Computed values

Task: estimate the r²SCAN result for Hf4PdAg (P4/mmm).
Answer: formation energy -0.31 eV per atom

Q: What does r2SCAN+rVV10 give for monoclinic Hg$_2$BeTe$_3$ (Cc, monoclinic)?
A: The formation energy is -0.25 eV per atom.